Computed values

Task: estimate the r2SCAN result for Fe$_{2}$RbS$_{3}$ (Cmcm, orthorhombic).
Answer: magnetic moment 0.00 μB per atom

Q: What does HSEsol give for Mg$_{2}$Se$_{4}$Si (Pmn2$_{1}$, orthorhombic)?
A: The atomic volume is 26.1 Å3/atom.

Q: What does PBE give for HoIK$_{2}$O$_{6}$ (Fm$\bar{3}$m, cubic)?
A: The formation enthalpy is -1.67 eV atom⁻¹.

Q: What does r2SCAN give for Mn$_{3}$Os$_{3}$PSi$_{2}$ (P$\bar{6}$2m, hexagonal)?
A: The formation enthalpy is -0.38 eV atom⁻¹.

Task: estimate the PBE result for tetragonal ScKRb2F6.
Answer: magnetic moment 0.00 μB per atom

Task: estimate the r2SCAN result for Mn2RhCu (I4/mmm).
Answer: magnetic moment 0.00 μB per atom

Q: What does HSE06 give for Ba3Ho4O9 (R3) (remark: 4f moments left out)?
A: The magnetic moment is 0.00 μB per atom.

Task: estimate the r²SCAN+U result for F$_{12}$Li$_{3}$Mn$_{2}$Ni (I4$_{1}$md, tetragonal) (remark: the magnetic order is undecided).
Answer: magnetic moment 0.00 μB per atom

Task: estimate the PBE result for KLiSiF6 (F-43m).
Answer: magnetic moment 0.00 μB per atom

Task: estimate the r2SCAN result for NaO$_{4}$PbRb$_{3}$ (P$\bar{1}$, triclinic).
Answer: formation enthalpy -1.37 eV atom⁻¹

Q: What does r²SCAN+rVV10 give for BaCu$_{2}$GeS$_{4}$ (I222, orthorhombic)?
A: The ρ is 4.32 g/cm³, the decomposition energy ΔE$_{d}$ (compound minus competing phases) is 46 meV atom⁻¹ and the cohesive energy is 4.29 eV atom⁻¹.
In the lab, BaCu2GeS4 (trigonal) shows a density of 4.432 g/cm³ (single crystal, calculated from X-ray cell).

Task: estimate the r²SCAN+D4 result for Ge$_{3}$SbTe$_{2}$ (R3m, rhombohedral).
Answer: formation enthalpy 0.01 eV atom⁻¹

Task: estimate the r2SCAN result for GdScTa2B6 (Pmc21).
Answer: maximum on-site magnetic moment 7.03 μB, μ$_{0M}$ 0.00 T, absolute value of the spin polarization at E$_{F}$ 0.0 % and energy change from FM to the most stable non-FM ordering -1 meV per magnetic atom

Q: What does LDA give for Ni3PdS4 (P42/m) (compare: mixture)?
A: The V$_{LDA}$ is 14.25 Å3/atom and the E$_{f}$ (LDA) is -0.397 eV atom⁻¹.

Task: estimate the r2SCAN result for CaCr$_{2}$S$_{4}$ (Fd$\bar{3}$m, cubic).
Answer: magnetic moment 0.86 μB per atom

Q: What does r²SCAN+rVV10 give for Ba$_{2}$P (P$\bar{3}$m1, trigonal)?
A: The magnetic moment is 0.00 μB per atom.

Task: estimate the r2SCAN result for SiO$_{2}$ (silica) (F$\bar{4}$3m, cubic).
Answer: calculated band gap E$_{g}$ 6.91 eV
In the lab, SiO2 (phase not stated) shows a band gap of 9.0 eV (indirect).

Q: What does r²SCAN+rVV10 give for hexagonal potassium antimonide?
A: The formation enthalpy is -0.55 eV atom⁻¹.
When it is measured, the formation enthalpy is -188 kJ/mol (hexagonal DO18, 298 K).

Q: What does r2SCAN give for InSCl (P21/m)?
A: The atomic volume is 26.1 Å3/atom.

Task: estimate the PBE result for Au$_{2}$CsRb (P6$_{3}$/mmc, hexagonal).
Answer: atomic volume 47.2 Å3/atom

Q: What does derived from G0W0@HSE06 give for K$_{2}$PdF$_{4}$ (potassium tetrafluoropalladate(II)) (P4/mmm, tetragonal)?
A: The ΔE$_{g}$ (G₀W₀ − HSE06) is 2.56 eV.

Task: estimate the r2SCAN result for B$_{6}$GdScTi (P6mm, hexagonal).
Answer: calculated band gap E$_{g}$ 0.00 eV

Task: estimate the r2SCAN result for Na$_{2}$S$_{4}$SnZn (I$\bar{4}$2m, tetragonal).
Answer: calculated band gap E$_{g}$ 1.84 eV
In the lab, Na2S4SnZn (tetragonal, I-4) shows a band gap of 3.1 eV.

Q: What does r²SCAN+U give for B$_{2}$FeO$_{4}$ (R$\bar{3}$, rhombohedral)?
A: The ρ is 3.89 g/cm³ and the decomposition energy ΔE$_{d}$ (compound minus competing phases) is 93 meV atom⁻¹.

Q: What does r²SCAN+U give for NiCrO$_{4}$ (nickel chromate) (Cmcm, orthorhombic)?
A: The incompressibility is 85 GPa.

Q: What does r2SCAN give for GaK$_{2}$NaP$_{2}$ (Ibam, orthorhombic)?
A: The ρ is 2.54 g/cm³, the decomposition energy ΔE$_{d}$ (compound minus competing phases) is -53 meV atom⁻¹ and the cohesive energy is 2.67 eV atom⁻¹.
When it is measured, the density is 2.521 g/cm³ (orthorhombic, X-ray density).

Task: estimate the r²SCAN+rVV10 result for AlCu$_{3}$S$_{4}$ (I$\bar{4}$2m, tetragonal).
Answer: atomic volume 17.7 Å3/atom

Q: What does HSEsol give for Br$_{3}$I$_{5}$Zr$_{4}$ (Cm, monoclinic)?
A: The calculated min. direct gap is 1.01 eV, the ρ is 5.89 g/cm³ and the decomposition energy ΔE$_{d}$ (compound minus competing phases) is 17 meV atom⁻¹.

Q: What does r2SCAN give for Pt$_{2}$Si$_{2}$Y (P4/nmm, tetragonal)?
A: The ρ is 10.37 g/cm³, the decomposition energy ΔE$_{d}$ (compound minus competing phases) is -63 meV atom⁻¹, the cohesive energy is 6.13 eV atom⁻¹ and the DOS(E$_{F}$) is 0.44 per eV per atom.

Task: estimate the r2SCAN result for TaMn4Fe3 (P-3m1).
Answer: formation enthalpy 0.06 eV atom⁻¹

Q: What does r²SCAN+U give for F$_{8}$RuV (P$\bar{1}$, triclinic)?
A: The magnetic moment is 0.00 μB per atom.

Task: estimate the r²SCAN+rVV10 result for RbFeSe2 (I-42d).
Answer: magnetic moment 0.00 μB per atom